Computed values

According to r²SCAN+rVV10, scandium-doped wurtzite GaN (20.8% of cation sites) (unstressed, one Ga$_{38}$Sc$_{10}$N$_{48}$ SQS, uniform polarity inversion across the flat-layer hexagonal state) has a V$_{TS}$ per cation of 22.90 Å^3, a c/a ratio at the saddle point of 1.350 and a calculated VBM–CBM gap (at the transition state) of 1.97 eV.
According to B2GP-PLYP-D3(BJ)//ωB97X-D3(BJ), gaseous SF3Cl (name: chlorotrifluorosulfur) (remark: not checked against measurements) has a vertical IE of 12.20 eV, a first adiabatic ionization energy (cation fragmented but still loosely held together) of 10.30 eV, a vertical electron affinity of 0.50 eV and a vertical photodetachment energy of the anion of 4.51 eV.
At the ωB97M-V//r²SCAN+rVV10 level, SiH2(NHtBu)2 adsorbed on dried amorphous SiO2, with strained, exposed Si and 1.4 free OH per nm² (molecular adsorption, coverage 0.69 nm⁻²) (remark: the same calculation in r2SCAN+rVV10 missed its lab check; one small patch, and a learned potential made the glass; the surface is metastable, as it has a lower form) shows a ΔE$_{ads}$ (negative means binding) of -1.98 eV.
According to rev-vdW-DF2, the band of the Si-H stretch of SiH bonded to three Si (2 modes per cell) at the reacting site after the step SiH2Cl* → SiH* + HCl(g) (at two bonded surface atoms (Si-SiH2Cl and Si-H)) on H-terminated Si(110) (apart from the reaction site) (1.3 nm² surface cell) (remark: not checked against measurements; the product may have lower forms) has an infrared intensity per cell for polarization perpendicular to the surface of 10 km/mol.
According to rev-vdW-DF2, AlCl4(ads) → AlCl3(ads) + Cl(ads) on Al-terminated Al3Ta(110) (remark: this method puts whole depositions too far uphill) has a reaction energy with each species adsorbed separately of -0.16 eV.
At the a collision-limit estimate on ωB97M-V//PBE0-D3(BJ) level, the gas-phase reaction HfCp(OiPr)3 → HfCp(OiPr)2 + OiPr (remark: not checked against measurements) shows a log10 of the upper-bound first-order rate constant (s⁻¹) in the high-pressure limit at 200 °C of -32.0, a log10 of the upper-bound first-order rate constant (s⁻¹) in the high-pressure limit at 300 °C of -22.8 and a log10 of the upper-bound first-order rate constant (s⁻¹) in the high-pressure limit at 400 °C of -16.3.
At the B3LYP-D4/C-PCM level, the third intermediate in the aqueous oxidation of the Ge-Si bond of Ge(SiH3)(OH)2-SiH3 (a cluster model of SiGe) by HO2⁻ (2 further explicit waters, etchant at 1 mol/L, multistep oxidation; at this point: with the bond broken and nothing in its place) shows a length of the Ge–Si bond to the leaving group of 4.273 Å.
According to r²SCAN-D4/SMD//B3LYP-D4, Si nitride Si-N scission by H$_3$PO$_4$ (Si(NH$_2$)$_3$-NH$_2$ cluster, aqueous phase) (plus 3 explicit H2O, etchant conc. 1 M, proceeding associatively) (remark: this method missed its lab check; the change with temperature is unreliable; ωB97M-V's Si-N barriers are far below those from measured etch rates) has a log₁₀(k$_{TST}$/s⁻¹) per bond (80 °C, [etchant] = 1 M) of 6.6 and a log₁₀(k$_{TST}$/s⁻¹) per bond (160 °C, [etchant] = 1 M) of 7.7.